Computed values

InGaZnO4 (IGZO) (P2/m), Zn_Ga–Zn_Ga complex, with its cations ordered, in its lowest form at each charge by HSEsol (remark: the supercell may bias an open shell's anisotropy; not checked against measurements) → strain derivative of the defect formation energy, dE_f/dε, for biaxial tension in the (001) plane, q = -1, EF at the VBM -117 meV/%, strain coefficient of the formation energy for uniaxial stress along [100], tension positive, charge state q = -1, EF = VBM -8 meV/%